{"formula": "Se substitutional at the S site of freestanding single-layer 1T-SnS2", "xc": "hybrid DFT (HSE06)", "remark": "such sites, shapes and spins missed their lab check", "total spin magnetisation (q = +2) [Bohr magnetons]": 0.0, "dNN(Se–S), q = +2 [Å]": 2.26, "Bader net charge on selenium in charge state +2 [e]": -0.22, "total spin magnetisation (q = +1) [Bohr magnetons]": 1, "dNN(Se–Sn), q = +1 [Å]": 2.70, "Bader net charge on selenium in charge state +1 [e]": -0.48}
{"formula": "diamond-cubic germanium", "sg": "Fd-3m", "case": "F_{i} center", "xc": "hybrid DFT (HSE06)", "remark": "a charge may not be stable; a lower state may be missing; a further charge may be stable; this method missed its lab check", "most positive stable charge state [e]": 1, "minimum stable charge state [e]": -1}
{"formula": "the reactant complex of the gas-phase ligand exchange Si(OCH3)4 + Al(CH3)3 → Si(CH3)(OCH3)3 + Al(CH3O)(CH3)2", "case": "singlet", "xc": "ωB97X-D3(BJ)", "aluminum–oxygen distance for the bond that the reaction forms [Å]": 2.02, "bond order (Mayer) of the Al–O bond formed on going from reactants to products": 0.38}
{"formula": "gas-phase dissociative ionization e⁻ + Ti(C5Me5)(OMe)2 → Ti(C5Me5)(OMe) + OCH3⁺ (rearranged) + 2 e⁻", "xc": "ωB97M-V//ωB97X-D3(BJ)", "remark": "not checked against measurements", "thermodynamic threshold energy at 0 K [eV]": 11.62}
{"formula": "α-AlF3(01-12) at its fivefold-coordinated site", "case": "reaction Al* + 3 F* + 3 Hhfac(g) → Al vacancy + Al(hfac)3(g) + 3 HF(g) at a top Al atom (originally bonded to 5 F), 1.92 nm² surface cell", "xc": "r2SCAN+rVV10", "remark": "this method missed its lab check on which materials etch", "overall ΔE per removed atom [eV]": 4.14}
{"formula": "Mn at the Σ17 (410)[001] symmetric tilt grain boundary in fcc Cu", "case": "occupying Cu lattice sites, 3.79 solutes per nm²", "xc": "DFT (PBEsol)", "Mn dopant magnetic moment [Bohr magnetons]": 3.88}
{"formula": "polar orthorhombic Hf0.25Zr0.75O2 (space group 29) with a cation-site Ce fraction of 6.25%", "case": "relaxed lattice parameters and positions (zero stress), one Zr23Hf7Ce2O64 SQS, no configurational averaging", "xc": "hybrid DFT (HSE06)", "remark": "not checked against measurements", "orientationally averaged ε∞": 4.69}
{"formula": "pristine monoclinic HfO2(-111) slab after swapping 6.9 O atoms per nm² for 2 F atoms each", "case": "1.31 nm² surface cell", "xc": "rev-vdW-DF2//r2SCAN+rVV10", "ΔE_vac vs. the unmodified surface (referenced to the potential deep in the slab) [eV]": 2.43}
{"formula": "otherwise clean Si(001)-2×1 with an in-plane strain of −3.0%", "case": "reaction SiH2Cl* → SiHCl* + H* (decomposition of an adsorbed fragment; the group's H moves to a surface Si atom that is two bonds from its site, and its Si atom bonds to a surface Si atom that is two bonds from its site) at the two atoms of one dimer (Si-SiH2Cl and Si-Cl), 2.22 nm² surface cell", "xc": "HSE06-D3(BJ)//r2SCAN+rVV10", "remark": "not checked against measurements; a state with two lone dangling bonds may have a lower, spin-polarized form", "net energy change on reaction, ΔE [eV]": -0.66}
{"formula": "C_Rh in Rh(100) (site depth 1.8 Å)", "case": "C displaced from the lattice site after relaxation", "xc": "rev-vdW-DF2", "Δz of C from the topmost clean-surface atoms (positive outward) [Å]": 0.20, "displacement Δr of C from its nominal lattice site [Å]": 2.03, "nearest C–Rh separation [Å]": 1.96, "Bader net atomic charge Q(C) [e]": -0.45, "greatest distance moved by a host atom [Å]": 0.05}
{"formula": "amorphous Al2O3 with 7.2 OH per nm²", "case": "reaction O-H* + AlMe2(OiPr) → O-AlMe2* + iPrOH (AlMe2(OiPr) = isopropoxodimethylaluminium) at a full inhibitor layer of aniline (bound by aniline + OH* → C6H6N* + H2O; 4.5 per nm²), less one molecule per cell,, 1.11 nm² cell", "xc": "rev-vdW-DF2//r2SCAN+rVV10", "remark": "not checked against measurements; one patch of a glass that a learned potential made; the slab has a lower form", "energy of the adsorbed products relative to the separated reactants [eV]": -0.61, "E(separated products) − E(separated reactants) [eV]": 0.31}
{"formula": "Si32P4O74 supercell representing PSG with Si/P = 8", "case": "reaction Si-O + H2 → Si-H + H-O of one molecule with one Si-O bond, at the saddle point for breaking a typical 1.62 Å bond between the Si under attack (4 O neighbors) and the leaving O (2 Si neighbors, bond angle 137°)", "xc": "r2SCAN+rVV10", "remark": "the glass is a bond-switching model", "QTAIM charge of the attacked Si center [e]": 3.20, "QTAIM charge of the leaving O atom [e]": -1.53, "partial charge (Bader) on the attacking H of the molecule [e]": -0.54, "Bader charge q(H) of the transferred atom [e]": 0.50}
{"formula": "RP-type layered perovskite Sr2TiO4", "case": "(001) film at -3% biaxial strain, space group Cmce", "xc": "DFT (PBEsol)", "remark": "not checked against measurements", "strain energy referenced to the fully relaxed, stress-free cell [meV per formula unit]": 155.9, "average in-plane normal stress (positive in tension) [GPa]": -8.1}
{"formula": "bare amorphous InGaZnO4 substrate", "case": "N atom (bonded to 2 C and Zr) of intact adsorbed ZrCp(NMe2)3, adsorbed at an areal density of 0.86/nm²", "xc": "PBEsol ΔSCF on r2SCAN+rVV10 geometries", "remark": "its lab check passed, but had no case like this; one small patch, and a learned potential made the glass; at best metastable, as a reacted form is lower", "N 1s core-level binding energy (CLBE, from the surface's pre-adsorption vacuum level, aligned to one measured peak) [eV]": 403.46}
{"formula": "wurtzite zinc oxide", "case": "Cu_{Zn}–N_{O} pair, charge 0, spin 1, about C1 symmetry, nucleus: Zn with 3 O at 1.96 Å and 1 N at 2.06 Å, 3.16 Å from the atom with the most spin", "xc": "hybrid DFT (HSE06)", "remark": "the isotropic part lacks core polarization", "⁶⁷Zn A-tensor principal value closest to zero [MHz]": 0.05, "middle ⁶⁷Zn A-tensor principal value (ordered by magnitude) [MHz]": -0.63, "largest-magnitude principal value of the ⁶⁷Zn hyperfine tensor [MHz]": 12.5}
{"formula": "methylated amorphous SiO2 (a model of SiOCH), with 2.8 Si-CH3 and 1.4 OH per nm²", "case": "reaction O-H* + MoOCl4 → O-MoOCl3* + HCl, 1.45 nm² cell", "xc": "optB88-vdW//r2SCAN+rVV10", "remark": "r2SCAN+rVV10 missed its lab check on barriers; one patch of a glass that a learned potential made; the slab may have a lower form", "reaction barrier from the adsorbed state [eV]": 0.68, "ΔETS (vs. separated reactants) [eV]": -0.18}